Calculated properties

ferroelectric Pca2_1 Hf0.5Zr0.5O2(001) film sandwiched between W(110) electrodes under short-circuit conditions, 8 cation planes thick, ordered alloy, bcc W strained to fit the film, abrupt single-domain model, polarization counted from cubic fluorite, with 1/2 O removed for each outermost cation at its top interface, polarized away from the top interface, planes counted from the interface that the polarization points away from | r²SCAN+rVV10 (remark: not checked against measurements) | out-of-plane component of the cation–anion relative polar displacement for cation layer 2: 0.29 Å | out-of-plane component of the cation–anion relative polar displacement for cation layer 3: 0.31 Å | out-of-plane component of the cation–anion relative polar displacement for cation layer 4: 0.31 Å | out-of-plane component of the cation–anion relative polar displacement for cation layer 5: 0.31 Å | out-of-plane component of the cation–anion relative polar displacement for cation layer 6: 0.32 Å | out-of-plane component of the cation–anion relative polar displacement for cation layer 7: 0.32 Å